{"compound": "monoclinic hafnium dioxide", "space_group": "P2_1/c, #14", "system": "Al-Sr pair (Al_Hf–Sr_Hf), charge -3, atom: Sr with 7 O at 2.29 to 2.56 Å, part of the defect", "method": "HSE06 ΔSCF on r2SCAN geometries", "remark": "such values missed their lab check, which had only other elements", "Sr 3d core-level binding energy shift relative to substitutional Sr on the Hf site in charge state -2 [eV]": 0.16}